First-principles data

The band of the antisymmetric Si-C stretch of CH3 bonded to Si (mixed with the rock of CH3 bonded to Si; one mode per cell) at the reacting site after the step O-H* + SiMe2(NMe2)2 → O-SiMe2(NMe2)* + HNMe2 on hydroxylated α-Al2O3(0001), with 15.3 bridging OH per nm² (1.4 nm² cell) was studied in r2SCAN+rVV10 (remark: such values missed their lab check in r2SCAN+rVV10; the product may have lower forms), where its harmonic frequency equals 666 cm-1 and its harmonic frequency of the deuterated isotopologue (D replacing H) equals 534 cm-1.

C on O's site next to Si on Hf's site in HfO2 [Pca21] (charge +2, at a 4-fold site of O, C1 symmetry, local vibrational mode: the highest of 3, shared by the defect's C and Si) was studied in HSE06 at r2SCAN's lattice (remark: its lab check passed, but had no case like this; the structure may be metastable in r2SCAN), where its harmonic vibrational frequency (96-site supercell, single k-point) equals 988 cm-1.

The band of the antisymmetric C-H stretch of CH3 bonded to C (the 3rd highest in wavenumber of 3 such; one mode per cell) at the reacting site after the step ZnEt2 → ZnEt* + Et* on clean Mo(110) surface (simulation cell of 1.1 nm²) was studied in DFT-PBEsol (remark: such values missed their lab check in r2SCAN+rVV10; the product may have lower forms), where its harmonic frequency equals 2969 cm-1.

The band of the skeletal bend at C bonded to Mo and O (mixed with the skeletal bend at Mo bonded to five C and four W; 4 modes per cell) at the reacting site after the step Mo(CO)6 → Mo(CO)5* + CO* on clean W(110) surface (simulation cell of 1.1 nm²) was studied in rev-vdW-DF2 (remark: such values missed their lab check in r2SCAN+rVV10; the product may have lower forms), where its intensity-weighted average harmonic wavenumber equals 499 cm-1.

The $\mathrm{B_{Si}}$–$\mathrm{B_{Si}}$ center in 4H-silicon carbide [P6$_3$mc] (4H polytype, charge 0, C1 symmetry, local vibrational mode: the 2nd highest of 4, mostly of atoms other than the defect's B and B, in a phonon gap) was studied in PBEsol at r2SCAN's lattice (remark: its lab check passed, but had no case like this), where its harmonic vibrational frequency equals 710 cm-1.

Within r2SCAN+rVV10, the band of the bend of OH bonded to Al (mixed with the motion of the slab's own bonds; the lower in wavenumber of 2 such; one mode per cell) at the reacting site before the step Al-O-H* + Hf(NMe2)4 → Al-O-Hf(NMe2)3* + HNMe2 (earlier: AlMe3 monomer binds at O-H and loses Me as CH4, then H2O replaces the grafted group's Me with OH, releasing CH4 (twice)) on (101) surface of α-cristobalite SiO$_2$ with 4.9 Q³ silanols/nm² (simulation cell of 1.6 nm²) (remark: such values missed their lab check in r2SCAN+rVV10; less sure, as it couples to atoms that were held) is found to have a harmonic frequency of 670 cm-1.

The $\mathrm{Ti_{Mo}}$–$\mathrm{O_{S}}$ center in molybdenite (molybdenum disulphide) [P6$_3$/mmc] (2H polytype, at the measured lattice, charge -2, Cs symmetry, local vibrational mode: the 3rd highest of 3, mostly of atoms other than the defect's O, in a phonon gap) was studied in DFT-HSE06 (remark: its lab check passed, but had no case like this), where its harmonic vibrational frequency equals 265 cm-1.

Within rev-vdW-DF2, the band of the antisymmetric deformation of GeH3 bonded to Ge (2 modes per cell) at the reacting site after the step GeH4(g) → GeH3* + H* (at two bonded surface atoms (bare Ge and bare Ge)) on otherwise H-saturated Si(110) surface (simulation cell of 1.3 nm²) (remark: the product may have lower forms) is found to have an intensity-weighted average harmonic wavenumber of 844 cm-1.